Computed values

Q: What does B3LYP give for K2ClBr (space group P4/mmm) (at 3 GPa)?
A: The computed band gap is 6.6 eV.